Computed values

[r2SCAN meta-GGA] Sc2S3 (space group C2/c), at T = 300 K: lattice thermal conductivity (a) = 4.9 W/(m K), lattice thermal conductivity (b) = 4.9 W/(m K), lattice thermal conductivity (c) = 6.0 W/(m K)
[r2SCAN meta-GGA] YPdCuSi2 (space group I-4m2): phonon energy below which half of the resistivity at 77 K lies = 15 meV
[r2SCAN meta-GGA] zeta-V2O5 (space group C2/m), at T = 600 K: median speed (heat carriers along the worst direction) = 2.3 km/s, median lifetime (heat carriers along the worst direction) = 6.6 ps
[r²SCAN+U] MnSbF4 (space group I4_1/amd) (remark: has imaginary modes): most imaginary phonon frequency = -36 cm-1
[PBEsol+U] Sr2CuO3 (space group Immm): electronic permittivity = 6.71, ionic permittivity = 7.97, refractive index = 2.59, birefringence = 1.310, reflectance below the gap = 0.196, electronic polarisability = 13.4 Å³ per formula unit
[r²SCAN+rVV10] C6H4CdN4S2 (space group P2_1/m): mean on site force constant (Cd) = 104 N/m, mean on site force constant (C) = 804 N/m, mean on site force constant (N) = 612 N/m, mean on site force constant (H) = 232 N/m, mean on site force constant (S) = 225 N/m
[r²SCAN+U] VWO4 (space group I4_1md) (remark: In frozen waves, with the same functional and other k-points, the mode nearest to the one at 103i cm⁻¹ lies at 85i, so that frequency is doubtful): percent change of axes for 1 percent of volume (a) = 0.38, percent change of axes for 1 percent of volume (c) = 0.24
[r2SCAN meta-GGA] Pd5HgAs (space group P4/mmm): plasma energy = 5.1 eV, root mean square Fermi speed = 0.67 ×10⁶ m/s, coupling weighted logarithmic mean phonon energy = 12 meV, coupling weighted root mean square phonon energy = 15 meV, lambda times mean square phonon energy = 45 meV², phonon energy below which half of lambda lies = 13 meV
[r²SCAN+rVV10] In4AsP3 (space group P-43m) (remark: without LO-TO splitting): top optical phonon = 320 cm⁻¹
[r2SCAN meta-GGA] Mn2Ge (space group P6_3/mmc), at T = 600 K (remark: metallic, and in good metals electrons carry most of the heat; the lattice part leaves out scattering by electrons, so may be too high): lattice thermal conductivity (a) = 1.9 W/(m K), lattice thermal conductivity (b) = 1.9 W/(m K), lattice thermal conductivity (c) = 3.2 W/(m K)
[r2SCAN meta-GGA] YbAg2Si2 (space group I4/mmm): plasma energy (a) = 4.3 eV, plasma energy (c) = 5.0 eV
[r²SCAN+rVV10] ZnBeTe2 (space group I-42d): mean phonon frequency (Zn) = 145 cm-1, mean phonon frequency (Be) = 429 cm-1, mean phonon frequency (Te) = 119 cm-1
[r2SCAN meta-GGA] marcasite-type FeSe2 (space group Pnnm): highest mode slope = 4.2 cm-1/GPa, highest mode Gruneisen parameter = 1.63, least Gruneisen parameter of modes from 50 cm-1 = 0.6, bulk modulus = 125 GPa [experiment: bulk modulus = 114.1 GPa (marcasite type (ferroselite), single crystal, 298 K, third-order Birch-Murnaghan fit, pressure derivative fixed at 4.6, X-ray diffraction under pressure)]
[HSE06 with spin–orbit coupling] CrVO4-type InPO4 (space group Cmcm), holes: Seebeck coefficient at 300 K (doping 1e+18 per cm³) = 549 μV/K, Seebeck coefficient at 300 K (doping 1e+19 per cm³) = 352 μV/K, Seebeck coefficient at 300 K (doping 1e+20 per cm³) = 168 μV/K, Seebeck coefficient at 300 K (doping 1e+21 per cm³) = 57 μV/K
[r2SCAN meta-GGA] monazite-type SrCrO4: strongest infrared line = 925 cm-1, strongest infrared line's intensity = 766 km/mol, total infrared intensity = 3122 km/mol, highest polar longitudinal frequency = 1016 cm-1
[r2SCAN meta-GGA] MgInAlS4 (space group I-4): electronic permittivity = 4.47, ionic permittivity = 2.95, refractive index = 2.11, birefringence = 0.025, reflectance below the gap = 0.128, electronic polarisability = 21.6 Å³ per formula unit
[r²SCAN+rVV10] CsRb3Se2 (space group Pmc21), at 300 K: frequency below which heat is carried in 100 nm grains (50%) = 29 cm-1, frequency below which heat is carried in 100 nm grains (90%) = 88 cm-1
[r²SCAN and r²SCAN+rVV10] cinnabar (HgS) (space group P3_221): static permittivity = 16.9 [experiment: static permittivity = 20 (cinnabar, at 1 MHz)]
[r²SCAN+rVV10] AlSiAsSe (space group P3m1): rms displacement at 298 K (Al, c) = 0.123 Å, rms displacement at 298 K (Al, perpendicular to c) = 0.100 Å, rms displacement at 298 K (Si, c) = 0.119 Å, rms displacement at 298 K (Si, perpendicular to c) = 0.094 Å, rms displacement at 298 K (As, c) = 0.122 Å, rms displacement at 298 K (As, perpendicular to c) = 0.092 Å
[r²SCAN and HSE06] PtInF6 (space group P-1): electronic permittivity = 2.69, ionic permittivity = 3.07, refractive index = 1.64, birefringence = 0.073, reflectance below the gap = 0.059, electronic polarisability = 9.53 Å³ per formula unit
[r2SCAN meta-GGA] fluorite-type LuH2 (space group Fm-3m): highest phonon energy = 150 meV
[r²SCAN+U] Sc2VMoO6 (space group R3), at T = 600 K: lattice thermal conductivity = 6.4 W/(m K), isotopically pure lattice thermal conductivity = 6.4 W/(m K), lattice thermal conductivity in 100 nm grains = 4.7 W/(m K), lattice thermal diffusivity = 1.9 mm²/s, isochoric heat capacity = 3.38 MJ/(m³ K), heat capacity weighted anharmonic linewidth percent of frequency = 2.9
[r²SCAN+rVV10] Sn2Sb2Se5 (space group P-3m1): vibrational free energy (50 K) = 17 meV/atom, vibrational free energy (100 K) = 9 meV/atom, vibrational free energy (200 K) = -21 meV/atom, vibrational free energy (298 K) = -63 meV/atom, vibrational free energy (600 K) = -237 meV/atom, vibrational free energy (1000 K) = -528 meV/atom
[r2SCAN meta-GGA] TbInO3 (space group P63cm) (remark: signs depend on the cell's orientation): Pockels coefficient (r33) = -1.20 pm/V, Pockels coefficient (r51) = 0.73 pm/V, Pockels coefficient (r13) = 0.20 pm/V